Simulation summary

LAK on r2SCAN geometries gives an O atom (bonded to 2 In, 1 Ga and 1 Zn; 3.20 Å from the defect) at interstitial H (charge -1; as H on metal; nearest metals In at 1.9 Å, Zn at 1.9 Å, Zn at 2.5 Å, In at 3.2 Å and In at 3.3 Å) in a-InGaZnO₄ cooled at a rate of 3 × 10¹² K/s (remark: such values missed their lab check; a learned potential made the glass; usually not the lowest form at this charge; includes a lasting rearrangement of the glass) a quadrupole coupling C_Q of ¹⁷O of 1.18 MHz.